At the rVV10 level, a neutral Mg-site vacancy in CaMgP in I4/mmm (relative to the pure elements, supercell of 30 atoms) (remark: doubtful: it includes the strain energy of another functional's geometry) shows a defect formation energy of 0.61 eV.

According to HSEsol+SOC, a (001) film of MgScNi (about 8 Å thick (on the ordered crystal's own axes), with Cd for the outermost Mg) has a N(E) within ~0.2 eV of E$_F$ of 0.648 states/eV per atom.